Computed values

Compound  Symmetry  Theory  Remark  Energy of mixing from LaZn5 and LaPt5 in the P6/mmm structure [meV/atom]
Pt₂Zn₃La  P6/mmm  DFT-PBE  doubtful: it includes the strain energy of another functional's geometry  -238.8